Computed values

## B4AsP3 (space group P-43m)
PBEsol results
remark: doubtful
static permittivity: 9.7

## InPS2Se2 (space group No. 5)
PBEsol results
static permittivity: 10.7

## Cs3KAu2AsP (space group No. 6)
r2SCAN results
remark: doubtful
static permittivity: 13.3

## Sb2SO6 (space group No. 15), -2.25% biaxial strain in the (010) plane
PBEsol results
static permittivity: 23.2

## BeCdZn2S4 (space group No. 38)
r2SCAN results
static permittivity: 8.8

## Mg4ZnTe5 (space group I-4m2)
PBEsol results
static permittivity: 8.6

## AgPbSeF (space group No. 129), -1% biaxial strain in the (001) plane
N12 results
static permittivity: 72.9

## InNbO4 (space group C2/m)
PBEsol results
static permittivity: 12.7

## In3GaSeS3 (space group No. 6)
PBEsol results
remark: doubtful: it relaxed to a cell whose proportions differ from the given one's by over 8%
static permittivity: 19.6

## Ag2CdI4 (space group No. 111)
PBEsol results
static permittivity: 7.1

## monoclinic Sc2O3, -1.5% uniaxial strain along [001]
PBEsol results
static permittivity: 24.1
lab value: unstrained Sc2O3 (bixbyite, Ia-3): static permittivity = 14

## Na2InGaS4 (space group No. 82)
PBEsol results
static permittivity: 8.3